Calculations on the reaction CF$_{3}$OH(g) + e⁻ → CF$_{3}$(g) + OH⁺(g) + 2e⁻ (parent molecule: trifluoromethanol) with ωB97M-V//ωB97X-D3(BJ) yield a thermochemical threshold E$_{th}$(0 K) of 17.88 eV.
Calculations on the gas-phase dissociative electron attachment e⁻ + iPr-amd → CH3CNCH(CH3)2 + NiPr⁻ (parent molecule: the neutral radical of the N,N'-diisopropylacetamidinato ligand) with ωB97M-V//ωB97X-D3(BJ) (remark: not checked against measurements) yield a thermochemical threshold E$_{th}$(0 K) of 3.24 eV.
Calculations on dissociative electron ionisation of an isolated SeH molecule (products: Se, H⁺, 2 e⁻) with ωB97M-V//ωB97X-D3(BJ) (remark: not checked against measurements) yield a thermochemical threshold E$_{th}$(0 K) of 16.65 eV.
With ωB97M-V//ωB97X-D3(BJ), we obtain for ion-pair production in the gas phase (e + MoOF → MoF⁺ + O⁻ + e) (remark: not checked against measurements; unsure, as CCSD(T) disagrees) a thermochemical threshold E$_{th}$(0 K) of 12.71 eV.